Compound; Symmetry; Case; Theory; Remark; Result
ruthenium aluminide; Pm-3m; La diffusion via vacancies, substitutional on the Al site, paired with an Al vacancy, chemical potentials limited by the elemental phases or spontaneous vacancy formation, competing compounds neglected; RPBE on r²SCAN geometries; "the same calculation in r2SCAN missed its lab check; a structure wasn't relaxed in its final electronic state; an upper bound; the vacancy wasn't relaxed in its final electronic state; diffusion in real samples may be far faster"; "activation energy for diffusion including vacancy formation in the ruthenium-rich limit 4.79 eV; activation energy for diffusion including vacancy formation in the aluminum-rich limit 6.06 eV"
purple plague; Fm-3m; Cd diffusion via vacancies, substitutional on the Al site, paired with an Al vacancy, chemical potentials limited by the elemental phases or spontaneous vacancy formation, competing compounds neglected; r2SCAN; "this method missed its lab check; diffusion in real samples may be far faster"; "activation energy for diffusion including vacancy formation in the gold-rich limit 2.17 eV; activation energy for diffusion including vacancy formation in the aluminum-rich limit 2.89 eV"
molybdenum phosphide; P-6m2; Zn diffusion via vacancies, substitutional on the Mo site, paired with a Mo vacancy, chemical potentials limited by the elemental phases or spontaneous vacancy formation, competing compounds neglected; RPBE on r²SCAN geometries; "the same calculation in r2SCAN missed its lab check; a structure wasn't relaxed in its final electronic state; a saddle isn't fully relaxed; diffusion in real samples may be far faster"; "activation energy for diffusion including vacancy formation in the molybdenum-rich limit 5.50 eV; activation energy for diffusion including vacancy formation in the phosphorus-rich limit 4.24 eV"
molybdenum monocarbide; P-6m2; Ta diffusion via vacancies, substitutional on the Mo site, paired with a Mo vacancy, chemical potentials limited by the elemental phases or spontaneous vacancy formation, competing compounds neglected; r2SCAN; "this method missed its lab check; diffusion in real samples may be far faster"; "activation energy for diffusion including vacancy formation in the molybdenum-rich limit 8.81 eV; activation energy for diffusion including vacancy formation in the carbon-rich limit 8.38 eV"
tungsten carbide; P-6m2; Pd diffusion via vacancies, substitutional on the C site, paired with a C vacancy, chemical potentials limited by the elemental phases or spontaneous vacancy formation, competing compounds neglected; RPBE on r²SCAN geometries; "the same calculation in r2SCAN missed its lab check; an upper bound; diffusion in real samples may be far faster"; "activation energy for diffusion including vacancy formation in the tungsten-rich limit 4.77 eV; activation energy for diffusion including vacancy formation in the carbon-rich limit 5.17 eV"
iridium; Fm-3m; Os diffusion via vacancies, replacing iridium, with an iridium-site vacancy as its partner; optB86b-vdW on r²SCAN geometries; the same calculation in r2SCAN missed its lab check on differences between solutes; "activation energy of diffusion with equilibrium vacancies 4.88 eV; activation energy of diffusion at a fixed vacancy concentration 3.13 eV"
zirconium disilicide; Cmcm; Ca diffusion via vacancies, substitutional on the Si site, bound to V_Si, lattice parameters c < a < b, chemical-potential bounds set by elemental phases or spontaneous vacancies, no competing compounds; RPBE on r²SCAN geometries; "the same calculation in r2SCAN missed its lab check; diffusion in real samples may be far faster"; "activation energy for diffusion including vacancy formation in the zirconium-rich limit 0.69 eV; activation energy for diffusion including vacancy formation in the silicon-rich limit 1.51 eV"
rhodium aluminide; Pm-3m; Cr diffusion via vacancies, substitutional on the Rh site, paired with a Rh vacancy, chemical potentials limited by the elemental phases or spontaneous vacancy formation, competing compounds neglected; optB86b-vdW on r²SCAN geometries; "the same calculation in r2SCAN missed its lab check; an upper bound; diffusion in real samples may be far faster"; "activation energy for diffusion including vacancy formation in the rhodium-rich limit 5.03 eV; activation energy for diffusion including vacancy formation in the aluminum-rich limit 3.30 eV"
niobium nitride; P-6m2; Pd diffusion via vacancies, substitutional on the Nb site, paired with a Nb vacancy, chemical potentials limited by the elemental phases or spontaneous vacancy formation, competing compounds neglected; PBEsol on r²SCAN geometries; "the same calculation in r2SCAN missed its lab check; diffusion in real samples may be far faster"; "activation energy for diffusion including vacancy formation in the niobium-rich limit 5.85 eV; activation energy for diffusion including vacancy formation in the nitrogen-rich limit 3.19 eV"
titanium nitride; Fm-3m; Sn diffusion via vacancies, substitutional on the N site, paired with a N vacancy, chemical potentials limited by the elemental phases or spontaneous vacancy formation, competing compounds neglected; r2SCAN; "this method missed its lab check; diffusion in real samples may be far faster"; "activation energy for diffusion including vacancy formation in the titanium-rich limit 2.84 eV; activation energy for diffusion including vacancy formation in the nitrogen-rich limit 5.06 eV"
titanium trialuminide; I4/mmm; Sb diffusion via vacancies, substitutional on the Al site, paired with an Al vacancy, chemical potentials limited by the elemental phases or spontaneous vacancy formation, competing compounds neglected; RPBE on r²SCAN geometries; "the same calculation in r2SCAN missed its lab check; an upper bound; diffusion in real samples may be far faster"; "activation energy for diffusion including vacancy formation in the titanium-rich limit 2.32 eV; activation energy for diffusion including vacancy formation in the aluminum-rich limit 2.83 eV"
IrO2; P42/mnm; Rh migration by the vacancy mechanism, on Ir's site, paired with a vacancy of Ir, rich limits set by the pure elements or spontaneous vacancies, ignoring other compounds; PBEsol on r²SCAN geometries; "the same calculation in r2SCAN missed its lab check; diffusion in real samples may be far faster"; "activation energy for diffusion including vacancy formation in the iridium-rich limit 7.49 eV; activation energy for diffusion including vacancy formation in the oxygen-rich limit 4.83 eV"